First-principles data

rhombohedral N2SiZn [R3m, #160] by r²SCAN (remark: without LO-TO splitting) → ω_max(Γ) 1025 cm-1
cubic AgBa2Sb [Fm-3m, #225], +3% biaxial strain in the (001) plane by optB88-vdW (remark: without LO-TO splitting) → ω_max(Γ) 86 cm-1